First-principles data

crystal; space group; method; effective mass of electrons [m₀]
KPbBiSe3; P21/m, monoclinic; r2SCAN+rVV10; 0.24
C17H12FNO3; P21, monoclinic; r2SCAN+rVV10; 8.50
Cs3Ac2US6; C2/m, monoclinic; r2SCAN+rVV10; 0.53
BiPtF7; P21/c, monoclinic; DFT-r2SCAN; 1.80